r²SCAN gives a (001)-oriented intermetallic Cu2Al surface in I41/amd, tetragonal (22.2 Å thick film) a N(E) within ~0.2 eV of E_F of 0.273 states/eV per atom.

TM predicts that a (100) slab of intermetallic Ag4In5 (ca. 10 Å thick, outermost indium exchanged for gold) (remark: doubtful: the cells may differ in a second way, such as a distortion that only some of them made, so their differences needn't come from the stated change) has a N(E) within ~0.2 eV of E_F of 0.437 states/eV per atom.

GGA-PBEsol gives a (110)-oriented intermetallic CaPtAl4 surface in Cmcm, orthorhombic (8.1 Å thick film) a N(E) within ~0.2 eV of E_F of 0.452 states/eV per atom.

GGA-PBEsol gives MoGeSi in P4/mmm, tetragonal a N(E) within ~0.2 eV of E_F of 0.144 states/eV per atom, an isotropic shear modulus μ (Hill approximation) of 168.6 GPa, a Hill-averaged Young's modulus of 394.5 GPa, a C11 of 380.8 GPa, a C12 of 110.6 GPa and a C13 of 94.07 GPa.

LDA gives intermetallic CoCu2Al3 in P3m1, trigonal a N(E) within ~0.2 eV of E_F of 0.516 states/eV per atom, a spin polarisation near the Fermi level of -3.97 % and a largest single-site spin moment (m_max) of 0.423 Bohr magnetons.

r2SCAN+rVV10 gives the (010) surface of Ni3CuSn3 in Cm (10.1 Å film) a N(E) within ~0.2 eV of E_F of 0.657 states/eV per atom.

r²SCAN gives a (100)-oriented Sc4CNO2 surface in I4/mmm, tetragonal (11.2 Å thick film) a N(E) within ~0.2 eV of E_F of 0.163 states/eV per atom.

GGA-PBEsol gives a (100)-oriented YMnSiN surface in P4/nmm, tetragonal (5.4 Å thick film) a N(E) within ~0.2 eV of E_F of 0.619 states/eV per atom, a spin polarisation near the Fermi level of -5.74 % and a largest single-site spin moment (m_max) of 2.421 Bohr magnetons.

r²SCAN predicts that the (110) surface of Fe2Si in P4/mmm (7.8 Å film) (remark: doubtful) has a N(E) within ~0.2 eV of E_F of 0.507 states/eV per atom, a spin polarisation near the Fermi level of -71.42 % and a largest single-site spin moment (m_max) of 2.882 Bohr magnetons.

r²SCAN predicts that the (010) surface plane of titanium chromium nitride Ti5CrN6 in C2/m, monoclinic (13.3 Å thick film) (remark: not the ground state) has a N(E) within ~0.2 eV of E_F of 0.374 states/eV per atom, a spin polarisation near the Fermi level of 1.86 % and a largest single-site spin moment (m_max) of 2.332 Bohr magnetons.

r2SCAN+rVV10 gives the (100) surface of Ta4Mo3 in C2/m (10.1 Å film) a N(E) within ~0.2 eV of E_F of 0.775 states/eV per atom.

BEEF-vdW predicts that the titanium tin nitride Ti3Sn2N5 in C2/m, monoclinic has a N(E) within ~0.2 eV of E_F of 0.441 states/eV per atom.